orthorhombic KVHFCl₂ (No. 47) / SevenNet-0 (machine-learned potential) / shear modulus (Hill average): 15.43 GPa / Young's modulus (Hill average): 40.14 GPa / Poisson's ratio (Hill average): 0.301 / longitudinal speed of sound in a polycrystal: 4.739 km/s / transverse speed of sound in a polycrystal: 2.530 km/s / elastic Debye temperature: 306.1 K
orthorhombic Ta₅Mn (No. 65), (001) biaxial strain, ε = -3% / DFT-PBEsol / volume: 16 Å³/atom
tetragonal ZrTiZnGa (No. 119), (001) biaxial strain, ε = -1.2% / DFT (r2SCAN) / strain normal to the (001) plane: 1.460 %
tetragonal Ca₂MgAg₄Cd₃ (No. 115) / PBEsol+D3(BJ) (remark: doubtful: it includes the strain energy of another functional's geometry) / formation energy: -0.1 eV/atom